Computed values

Task: estimate the r2SCAN+rVV10 result for the rhombohedral Ti₅Al₂C₃ (0001)/hexagonal CdS (10-10) interface (remark: this method failed a lab check: work of separation).
Answer: work of separation (WoS) 2.62 J m⁻²

Q: What does r2SCAN+rVV10 give for the tetragonal AlInP₂ (100) [zincblende (110)]/hexagonal ZnS (10-10) [4H polytype] interface?
A: The work of separation (WoS) is 0.65 J m⁻², the shortest nearest-neighbour distance across the interface is 2.32 angstrom and the interface dipole is -0.34 eV.